Within RPBE//rev-vdW-DF2, the reaction MoCp(CO)2(NO)* → MoCp(CO)2* + NO* on Mo(110) precovered with 1.7 (Cp) per nm² (lateral cell area: 1.75 nm²) (remark: the barrier may be too high, as the path starts above the reactants' lowest state; the clean surface's value is doubtful) is found to have a difference in gas-referenced transition-state energy between the covered and clean surfaces (covered − clean) of 0.39 eV.

Within r²SCAN+rVV10//rev-vdW-DF2, the reaction Ru(dmbd)(CO)3* → Ru(CH3C(CH)C(CH2)CH3)(CO)3* + H* on Ru(0001) precovered with 7.5 O per nm² (1.59 nm² cell, dmbd: 2,3-dimethylbutadiene) (remark: the same calculation in rev-vdW-DF2 missed its lab check on clean surfaces' barriers; it binds differently on the clean surface) is found to have a difference in gas-referenced transition-state energy between the covered and clean surfaces (covered − clean) of 2.31 eV.

the reaction NH3* → NH2* + H* on Rh(111) precovered with 1.3 acac per nm² (1.57 nm² cell, acac: acetylacetonate) was studied in r²SCAN+rVV10//rev-vdW-DF2 (remark: the same calculation in rev-vdW-DF2 missed its lab check on clean surfaces' barriers; the slab's lower magnetic state isn't used; the clean surface's cell may differ in width), where its difference in gas-referenced transition-state energy between the covered and clean surfaces (covered − clean) equals -0.07 eV.